Task: estimate the PET-OMAD-S (machine-learned potential) result for hexagonal LaPt2Al3 (#191).
Answer: bulk modulus 116 GPa

Q: What does PBEsol give for Cs2BaMg2S4 (C2/m)?
A: The bulk modulus is 22 GPa.

Q: What does SevenNet-0 (machine-learned potential) give for triclinic Zn2Hg2SeS3 (#1)?
A: The bulk modulus is 37 GPa.

Q: What does MACE-MPA-0 (machine-learned potential) give for cubic K3SeO4H (#215)?
A: The bulk modulus is 18 GPa.

Task: estimate the PBEsol result for tetragonal Ba4PbO5 (#79).
Answer: bulk modulus 71 GPa

Task: estimate the LDA result for trigonal Ba2CaSe3 (#164).
Answer: bulk modulus 48 GPa

Task: estimate the PBEsol result for Au6Zn2Cu (P-1).
Answer: bulk modulus 158 GPa

Task: estimate the PET-OMAD-S (machine-learned potential) result for Mg2Pd3Sn2 (R3m).
Answer: bulk modulus 97 GPa

Q: What does HSE06 give for orthorhombic Nb5Al (#65)?
A: The bulk modulus is 173 GPa.

Task: estimate the HSE06 result for tetragonal Ca3MgRh4N4 (#139).
Answer: bulk modulus 116 GPa

Q: What does PBEsol give for tetragonal ordered Ba0.5Ca0.5F2 (#141)?
A: The bulk modulus is 71 GPa.

Q: What does PET-OMat-S (machine-learned potential) give for monoclinic Hf2Nb7 (#12)?
A: The bulk modulus is 143 GPa.

Q: What does PBEsol give for tetragonal Ag5PdSn2 (#139)?
A: The bulk modulus is 113 GPa.

Q: What does HISS give for trigonal Sr3SSe2 (#164)?
A: The bulk modulus is 48 GPa.

Q: What does PET-OMat-S (machine-learned potential) give for orthorhombic Cu2CdSnTe2S2 (#42)?
A: The bulk modulus is 51 GPa.

Task: estimate the HSE06+D3(BJ) result for trigonal Sn2PtS4Se2 (#156).
Answer: bulk modulus 48 GPa

Task: estimate the PET-OMAD-S (machine-learned potential) result for orthorhombic BaCaSiBi (#47).
Answer: bulk modulus 38 GPa

Q: What does PBEsol give for monoclinic Ir3RhCu (#8)?
A: The bulk modulus is 321 GPa.

Q: What does optPBE-vdW give for orthorhombic Ag2SnSTe2 (#36)?
A: The bulk modulus is 37 GPa.

Task: estimate the PBEsol result for orthorhombic LuNbGe4 (#38) (remark: doubtful: it relaxed to a cell whose proportions differ from the given one's by over 8%).
Answer: bulk modulus 109 GPa

Task: estimate the PET-OMat-S (machine-learned potential) result for orthorhombic HfAl5 (#65) (remark: doubtful: the cell is unstable against strain in DFT).
Answer: bulk modulus 95 GPa

Q: What does r2SCAN give for tetragonal YZrTi2P2 (#107)?
A: The bulk modulus is 128 GPa.

Task: estimate the PBEsol result for Ru2RhAg (Pmmm).
Answer: bulk modulus 231 GPa

Q: What does rVV10 give for trigonal HfZrTiSe6 (#156)?
A: The bulk modulus is 36 GPa.